| compound | symmetry | system | method | remark | result |
|---|---|---|---|---|---|
| LaSO | Cmce | - | DFT (PBEsol) | - | ΔHf -2.73 eV per atom |
| FeCo₃ (100) | I4/mmm | 5.2-Å-thick slab | HSE06 hybrid DFT | doubtful: it includes the strain energy of another functional's geometry | surface energy σ 1.85 J/m^2 |
| SrCo2GeN | Cmcm | (100) surface, 7.8 Å film | r2SCAN meta-GGA | - | E_vac − EF 3.64 eV |
| MgLa₂VO₆ (112̄0) | R3̄ | 5.5-Å-thick slab | HSE06 hybrid DFT | doubtful: the result may have an error that comes from the set-up or the analysis | maximum spin magnetic moment on a single atom 0.775 μ_B |